| Formula | System | Functional | Remark | Core-level Ir 4f7/2 binding energy (from the Fermi level, calibrated to one measured line) [eV] | Core-level Ir 4f7/2 binding-energy shift (relative to the substrate's own line) [eV] |
|---|---|---|---|---|---|
| uncovered (111) face of iridium | surface Ir atom (bonded to 9 Ir, and to Cl of the adsorbate; level with the adsorbate-free surface's top heavy atom; one of 6 alike) beside the adsorbed product of the step WCl4* → WCl3* + Cl* (earlier: WCl5 dissociates at its bond to Cl), adsorbed at an areal density of 0.98/nm² | PBEsol ΔSCF on r²SCAN+rVV10 geometries | its lab check passed, but had no case like this; the product may have lower forms | 60.48 | -0.32 |